GdCuSTe (R-3m), +1% uniaxial strain along [0001] by r²SCAN => directionally averaged hole effective mass (harmonic mean) 0.462 m0, maximum atom-resolved spin moment 6.763 Bohr magnetons